Computed values

r2SCAN predicts that In2Ni6C (Fm-3m) has a density of states N(E) averaged over approximately EF ± 0.4 eV of 0.507 states/eV per atom.
r2SCAN+SOC predicts that hafnium on the calcium site in Pt9Ca2Sr (C2/m) (1 out of 6) has a density of states N(E) averaged over approximately EF ± 0.4 eV of 0.579 states/eV per atom.
r2SCAN predicts that a neutral Ga vacancy (10-fold site) in Mg7Ga4 (P-6m2) (33-atom cell) has a density of states N(E) averaged over approximately EF ± 0.4 eV of 0.299 states/eV per atom.
PBEsol predicts that Au3Sb2 (Ibam) has a density of states N(E) averaged over approximately EF ± 0.4 eV of 0.414 states/eV per atom.
HSE06 gives a neutral antimony vacancy (next to 4 Al) in ordered In0.375Al0.625P0.75Sb0.25 (Cm) (48-atom simulation cell) a density of states N(E) averaged over approximately EF ± 0.4 eV of 0.050 states/eV per atom.
vdW-DF2 gives a neutral fluorine vacancy (next to 1 Cu and 1 Ni) in NiCuTl2F6 (P4/mmm) (30-atom simulation cell) (remark: not the ground state) a density of states N(E) averaged over approximately EF ± 0.4 eV of 0.213 states/eV per atom, a spin polarization P close to the Fermi level of 14.42 %, a net spin magnetisation per cell of 4.941 μ_B and a largest atomic spin magnetic moment of 1.655 μ_B.
PBEsol gives hafnium on the zirconium site in Ni2Zr2GeSb (Fdd2) (1 out of 8) a density of states N(E) averaged over approximately EF ± 0.4 eV of 0.397 states/eV per atom.
BEEF-vdW predicts that Al4Cu5 (I4/mmm) has a density of states N(E) averaged over approximately EF ± 0.4 eV of 0.306 states/eV per atom.